First-principles data

1. MgScSe2I [I-4m2, no. 119], (100) face, 4.3 Å slab: DFT-PBEsol mean distance to the nearest neighbour 2.561 Å, distance between the film's outermost nuclei 3.615 Å, shortest distance between two atoms 2.414 Å
2. TiFeS2 [P-3m1, no. 164], (10-10) face, 11.6 Å slab: DFT-PBE mean distance to the nearest neighbour 2.352 Å, distance between the film's outermost nuclei 10.63 Å, shortest distance between two atoms 2.239 Å
3. InAlP2 [R3m], (11-20) surface, 4.0 Å film: DFT (r2SCAN) mean distance to the nearest neighbour 2.365 Å, distance between the film's outermost nuclei 2.704 Å, shortest distance between two atoms 2.283 Å
4. LaYO3 [P3m1], (11-20) surface, 7.6 Å film: DFT-PBEsol mean distance to the nearest neighbour 2.206 Å, distance between the film's outermost nuclei 5.918 Å, shortest distance between two atoms 2.128 Å
5. 1T-HfSe2 [P-3m1, no. 164], free-standing 2D crystal, 3-layer slab: PBE+D3(BJ) mean distance to the nearest neighbour 2.672 Å, height between the outermost atoms 15.36 Å, mean spacing of the layers 6.092 Å
6. stishovite (SiO2) [P42/mnm], (110) surface, 8.9 Å film: DFT-PBEsol mean distance to the nearest neighbour 1.734 Å, distance between the film's outermost nuclei 8.257 Å, shortest distance between two atoms 1.675 Å
7. Mg2CdZnO4 [Amm2, no. 38], (010) face, 16.0 Å slab: DFT-PBE mean distance to the nearest neighbour 1.988 Å, distance between the film's outermost nuclei 14.94 Å, shortest distance between two atoms 1.898 Å
8. InGaSe2 [P63mc, no. 186], free-standing 2D crystal, 4-layer slab: PBE+D3(BJ) mean distance to the nearest neighbour 2.570 Å, height between the outermost atoms 29.69 Å, mean spacing of the layers 8.188 Å